DFT (r2SCAN) run on CoNi3Ge2Si2 (space group Pm) finished: mean atomic volume = 12.5 Å^3/atom
DFT (PBE) run on CsCl-type ScRu, +3% uniaxial strain along [110] (remark: without LO-TO splitting) finished: maximum zone-center phonon frequency (no LO-TO splitting) = 214 cm⁻¹
DFT (PBE) run on Hf2ZrSe6, 2D form, +1.5% biaxial strain in its plane finished: ionization potential = 5.54 eV
DFT (r2SCAN) run on KScTi2O6 (space group Amm2), at 10 GPa finished: mean atomic volume = 11.1 Å^3/atom
optB88-vdW run on PtNiGe2 (space group P21/m), +0.75% biaxial strain in the (001) plane finished: mean atomic volume = 15.8 Å^3/atom
PET-OMat-S (machine-learned potential) run on VZrTiN3 (space group P3m1) finished: lowest zone-centre optic mode frequency (negative when imaginary) = 139.0 cm⁻¹
HSE06@PBE run on CdZnGa4O8 (space group F-43m), at 20 GPa finished: calculated band-gap energy = 4.22 eV
DFT (PBEsol) run on chalcopyrite magnesium silicon phosphide finished: crystal density = 2.292 g cm⁻³, mean NN distance = 2.322 angstrom, lattice parameter a = 5.735 angstrom, unit-cell parameter c = 10.08 angstrom, average distance from the P site to its 4 nearest neighbors = 2.395 angstrom; vs experiment: density 2.296 g/cm³ (chalcopyrite, X-ray), a = 5.718 Å (chalcopyrite, 298 K)
DFT (PBE) run on PZT 50/50 (space group Imm2) finished: hole effective mass m_h* harmonically averaged over directions = 0.548 mₑ
DFT (r2SCAN) run on InGa2N3 (space group P63mc), +3% uniaxial strain along [11-20], other dimensions held finished: elastic strain energy = 9.768 meV/atom, uniaxial stress (tension positive) = 7.998 GPa
PET-MAD-S 1.6 (machine-learned potential) run on RbSrBi (space group Imm2) (remark: without LO-TO splitting) finished: maximum zone-center phonon frequency (no LO-TO splitting) = 111 cm⁻¹
PET-OMAD-S (machine-learned potential) run on Ti2CuAl (space group P4/mmm), +1% biaxial strain in the (001) plane, other dimensions held finished: elastic strain energy = 1.893 meV/atom, mean in-plane stress σ_∥ (positive = tensile) = 2.131 GPa
PBE+D3(BJ) run on VSnS4 (space group C2/m), +1.6% uniaxial strain along [001] finished: lattice parameter a = 12.41 angstrom, b-axis length = 3.438 angstrom, unit-cell parameter c = 6.364 angstrom, crystal density = 4.210 g cm⁻³, mean NN distance = 2.411 angstrom, min. V–1NN distance = 2.370 angstrom
hybrid DFT (HSE06) run on InAlO3 (space group R3c), on the lattice of InGaO3 finished: calculated smallest direct gap = 3.411 eV
PET-OMat-S (machine-learned potential) run on PdNiGe2 (space group Pmn21), -3.6% biaxial strain in the (001) plane, other dimensions held finished: elastic strain energy = 39.05 meV/atom, mean in-plane stress σ_∥ (positive = tensile) = -12.57 GPa
DFT (r2SCAN) run on HfWO5 (space group Pm) (remark: doubtful: the cell's symmetry or starting geometry may have kept it from a lower structure) finished: mean NN distance = 1.898 angstrom
DFT (r2SCAN) run on Al2SeS, sheet, +1% biaxial strain in its plane finished: ionization potential = 6.15 eV
PET-OMat-S (machine-learned potential) run on HgS (space group P63mc), +1.12% shear strain between [11-20] and [1-100] finished: elastic strain energy = 0.145 meV/atom, σ_shear = 0.167 GPa
rigid-ion Morse (force field) run on MgZnO2 (space group P-3m1), +2.4% uniaxial strain along [11-20] finished: lowest zone-centre optic mode frequency (negative when imaginary) = 85.51 cm⁻¹
DFT (PBEsol) run on HfZrC2 (space group R-3m), +2% biaxial strain in the (0001) plane finished: strain along the (0001) plane normal = -1.165 %
HSE06@PBE run on Na3LiZn2S4 (space group Imm2) finished: calculated smallest direct gap = 2.661 eV
PET-OMat-S (machine-learned potential) run on Cu2GaAlO4 (space group C2/m), -0.5% biaxial strain in the (001) plane finished: elastic strain energy = 0.653 meV/atom, mean in-plane stress σ_∥ (positive = tensile) = -1.930 GPa
MACE-MPA-0 (machine-learned potential) run on Pb2GaNbO6 (space group P4/mmm) finished: mean atomic volume = 13.2 Å^3/atom
DFT (r2SCAN) run on In3GaAlP5 (space group Imm2), +1.8% shear strain between [100] and [010] finished: mean NN distance = 2.451 angstrom, min. P–1NN distance = 2.393 angstrom, distance from P to its farthest first-shell neighbor = 2.542 angstrom